Computed values

* Ca2 Sn1 Te3 (space group P-3m1, trigonal): MACE-MPA-0 (machine-learned potential) ΔEf -1.20 eV/atom
* Cu2 K1 Nb1 S4 (space group Ama2, orthorhombic): DFT (PBEsol) ΔEf -0.87 eV/atom
* Mg4LaSi3 (space group P4/mmm): r²SCAN+SOC ΔEf -0.37 eV/atom
* C15b CaMgNi4: DFT (PBEsol) ΔEf -0.19 eV/atom
* C1 Hf2 N3 Ta2 (space group Pmmm, orthorhombic): PET-MAD-S 1.6 (machine-learned potential) ΔEf -1.39 eV/atom
* NaCaSb (space group F-43m): mBEEF ΔEf -0.86 eV/atom
* Ag1 Au2 In1 (space group P4/mmm, tetragonal): r²SCAN+D3(BJ) ΔEf -0.13 eV/atom
* SrCaNiGa (space group R3m): optB86b-vdW (remark: doubtful: it includes the strain energy of another functional's geometry) ΔEf -0.32 eV/atom
* TaMoIr10 (space group C2/m): DFT (LDA) (remark: doubtful: it includes the strain energy of another functional's geometry) ΔEf -0.31 eV/atom
* Mg2TiAl (space group P4/mmm): DFT (LDA) ΔEf -0.05 eV/atom
* Pd2 Ti3 Zr1 (space group Amm2, orthorhombic): hybrid DFT (HSE06) ΔEf -0.50 eV/atom
* Cu1 O2 Sn1 (space group P6_3/mmc, hexagonal): BLYP (remark: doubtful: it includes the strain energy of another functional's geometry) ΔEf -0.55 eV/atom